First-principles data

Compound	Space group	Case	Method	Result	experimental value
monoclinic In3AuAg4	No. 10	-	WC	density of states within about 0.2 eV of the Fermi energy 0.279 states/eV per atom	-
hexagonal NpBr3	No. 176	-	DFT-HSE06	magnetization M 1.0 μB/atom	-
monoclinic Al4CoNb2	No. 8	-	PET-OMat-S (machine-learned potential)	formation enthalpy -0.2 eV/atom	-
trigonal GeBi2Sb2Te7	No. 164	-	DFT (LDA)	V/N 31 A^3/atom	-
tetragonal Ag5Hf	No. 123	-	TM	reflectance at 589 nm 76.12 %; refractive index n (λ = 589 nm) 1.127; refractive index n (λ = 193 nm) 1.027; k at 193 nm 1.425	-
tetragonal Ni3PdCo3Fe7	No. 99	-	rev-vdW-DF2	calculated band gap 0.0 eV	-
CaIrO3-type Al2O3	No. 63	-	LMBJ	electron band mass 0.40 m0	-
rhombohedral W2V5	No. 166	-	PET-MAD-S 1.6 (machine-learned potential)	G_Hill 48.70 GPa; VRH-averaged elastic modulus E 133.2 GPa; elastic tensor component C11 233.4 GPa; elastic tensor component C12 129.3 GPa; elastic tensor component C13 141.5 GPa; elastic tensor component C33 211.9 GPa	-
orthorhombic ZnSc3N	No. 63	-	DFT-r2SCAN	density of states within about 0.2 eV of the Fermi energy 0.868 states/eV per atom	-
SnGe3S4	Pmmm	at 0.5 GPa	DFT-r2SCAN	density of states within about 0.2 eV of the Fermi energy 0.025 states/eV per atom	-
CaCdCu4O6	Pmm2	+1% biaxial strain in the (001) plane, other dimensions held	DFT-r2SCAN	density of states within about 0.4 eV of the Fermi energy 0.290 states/eV per atom; elastic strain energy 1.565 meV/atom; average in-plane normal stress (+ tensile, − compressive) 2.414 GPa	-
BaTa2Se2S4	Cm	-	DFT-HSE06	V/N 28 A^3/atom	-
trigonal Mo2NbS3Se3	No. 156	+0.5% axial strain in the [1-100] direction	r2SCAN+rVV10	calculated band gap 0.0 eV	-
monoclinic WLuO4	No. 15	-	DFT-r2SCAN	formation enthalpy -2.9 eV/atom	-
cubic Kr	No. 225	-	BEEF-vdW	threshold energy for strong absorption (10 per micrometer) 7.700 eV; reflectance at 589 nm 3.177 %; refractive index n (λ = 589 nm) 1.434; k at 589 nm 0.000; refractive index n (λ = 193 nm) 1.588; k at 193 nm 0.000	Kr (solid, Fm-3m): refractive index = 1.367 (at 589 nm, 67 K)
NaLaTi2O6	P4/mmm	-	PET-OMAD-S (machine-learned potential)	V/N 12 A^3/atom	-